DFT results

- Ca2AgAu [Amm2]: r2SCAN optical reflectivity R at 450 nm 59 %, optical reflectivity R at 550 nm 56 %, optical reflectivity R at 633 nm 59 %, optical reflectivity R at 650 nm 59 %